Simulation summary

Task: estimate the r2SCAN+rVV10 result for a shorted FeCAP made of (111)-oriented Pca21 ZrO₂ and Ru(0001) electrodes (6 cation planes thick, hcp Ru strained to fit the film, abrupt single-domain model, polarization counted from cubic fluorite, with 1/2 O added and 1/2 H added for each outermost cation at its top interface, polarized toward the top interface, at the interface that the polarization points toward) (remark: not checked against measurements; the film reconstructed here).
Answer: areal density of contacts between hydrogen in the film and ruthenium in the electrode 10.9 per nm², minimum distance between H in the film and Ru in the electrode 1.66 Å, mean contact distance d(H_film–Ru_electrode) 1.85 Å, areal density of contacts between oxygen in the film and ruthenium in the electrode 15.3 per nm², minimum distance between O in the film and Ru in the electrode 1.99 Å and mean contact distance d(O_film–Ru_electrode) 2.13 Å